compound  symmetry  system  functional  remark  electron work function [eV]
(11-20) AuIn4Sb surface  R-3m, rhombohedral  9.2 Å thick layer  HSE06  doubtful  4.11
(101) CuAl2Se4 surface  I-42m, tetragonal  14.3 Å thick layer  optB86b-vdW  -  5.87